formula  space group  case  functional  remark  result
Sr2B2S5  P1  neutral V(Sr) defect (10-fold site), 36-atom cell  DFT-PBEsol  -  calculated widest DOS gap near the Fermi level E_F 2.456 eV; calculated energy gap between occupied and unoccupied states 0.000 eV
Sn5Si2Ge7  R3m  neutral V(Sn) defect (site 5 of 5), 42-atom cell  DFT-PBEsol  doubtful: a label or description may not fit the structure that was computed  DOS within ~0.4 eV of E_F 0.207 states/eV per atom
SrCaAu2Ga2  P-3m1  (11-20) surface, 9.1 Å film  vdW-DF3-opt2  -  calculated bandgap 0.00 eV
Ti-Nb-Mo-Fe compound Ti4Nb3MoFe4  P2/m  -  MACE-MPA-0 (machine-learned potential)  -  shear modulus (VRH average) 44.47 GPa; Young's modulus E in the Hill approximation 122.2 GPa; ω_max(Γ) of the simulation cell 302.8 cm-1; isotropic Poisson ratio (VRH) 0.374; longitudinal wave speed c_L in a polycrystal 5.589 km s⁻¹; speed of sound (shear waves, polycrystal) 2.504 km s⁻¹
Pd-Al compound Pd7Al3  P-1  Hg(Al) defect (10-fold site), 1 in 9  DFT (r2SCAN)  -  DOS within ~0.4 eV of E_F 0.302 states/eV per atom
TlHF2  I4/mcm  (100) surface, 8.8 Å film  hybrid DFT (HSE06)  -  calculated bandgap 4.95 eV
Lu6PS4  Cmcm  -  PET-OMAD-S (machine-learned potential)  -  formation energy per atom -1.64 eV atom⁻¹
SnSi6Ge7  Cm  neutral V(Si) defect (site 4 of 6), 42-atom cell  hybrid DFT (HSE06)  -  calculated energy gap between occupied and unoccupied states 0.000 eV
ScInZnSe3 (scandium indium zinc selenide)  P2_1/m  (010) slab, 3.9 Å film  HSEsol  doubtful: it includes the strain energy of another functional's geometry  specific surface energy 0.38 J/m2
BaRhPtIn2  P4/nmm  neutral Rh vacancy, 30-atom cell, from the pure elements  r2SCAN+SOC  doubtful: it includes the strain energy of another functional's geometry  formation enthalpy 0.69 eV
Cu2FeSiS4  Pmn21  -  DFT-PBEsol  -  calculated energy gap between occupied and unoccupied states 0.000 eV
ScHfTe4 (scandium hafnium telluride)  P2/m  isolated sheet, 3 layers  LDA (VWN)  -  DOS within ~0.2 eV of E_F 0.366 states/eV per atom
SrTe (strontium telluride)  P6_3/mmc  (10-10) slab, 11.9 Å film  hybrid DFT (HSE06)  -  mean distance to the closest neighbouring atom 3.287 angstrom; film thickness (nucleus to nucleus) 10.38 angstrom; shortest nearest-neighbor distance 3.241 angstrom
Ca2Ir2O7 (calcium iridium oxide)  I4_1/amd  -  DFT (r2SCAN)  -  DOS within ~0.4 eV of E_F 0.649 states/eV per atom
Fe3Sn2Ge (iron tin germanide)  P6/mmm  As(Ge) defect, 1 in 6  MACE-MPA-0 (machine-learned potential)  not the ground state  ΔE_sub -0.02 eV
Ba-Rh-Pd-Ga compound BaRhPd2Ga4  R-3m  neutral V(Ga) defect (13-fold site), 32-atom cell  DFT (r2SCAN)  -  DOS within ~0.4 eV of E_F 0.424 states/eV per atom